Calculated properties

Crystal & Space group & System & Method & Nearest-neighbour Cl–Sb distance, charge state +1 [Å] & Magnitude of the Cl displacement from its lattice site for defect charge +1 [Å] \\
\hline
rhombohedral Sb2Te3 & R-3m & Cl on Te's site, on the 3a site with 6 Sb neighbours at a mean 3.17 Å & HSE06 & 3.18 & 0.02 \\